[r²SCAN with HSE06 band edges] Al8SbAs7 (F-43m, #216), Ta_i, chemically ordered alloy, elemental reservoirs (Δμi = 0 for all species) (remark: a lower state may be missing; not checked against measurements): defect formation enthalpy with the Fermi energy at midgap = 3.25 eV, stable charge state q at midgap EF = 2 e
[HSE06] B-tantalum(V) oxide, Co_Ta, each chemical potential set to the energy per atom of the pure element (remark: a hybrid suits this metal reservoir poorly; not checked against measurements): defect formation enthalpy with the Fermi energy at midgap = 7.51 eV, stable charge state q at midgap EF = -2 e, defect formation energy of the +4 charge state for EF at the valence band edge = 4.77 eV, defect formation energy of the -1 charge state for EF at the valence band edge = 10.98 eV, defect formation energy of the -2 charge state for EF at the valence band edge = 12.26 eV, defect formation energy of the -3 charge state for EF at the valence band edge = 14.72 eV
[rev-vdW-DF2 with HSE06 band edges] Ga7AlAs8 (F-43m, #216), Zr_Ga, ordered alloy, site 24g, 4 × As at ⟨d⟩ = 2.46 Å, μi = μi(elemental) for every species (remark: not checked against measurements): defect formation enthalpy with the Fermi energy at midgap = 0.73 eV, stable charge state q at midgap EF = 1 e
[r²SCAN+rVV10 with HSE06 band edges] GaAlSb2 (P-4m2, #115), Pt_i, chemically ordered alloy, elemental reservoirs (Δμi = 0 for all species) (remark: a lower state may be missing; not checked against measurements): defect formation enthalpy with the Fermi energy at midgap = 0.76 eV, stable charge state q at midgap EF = 0.00 e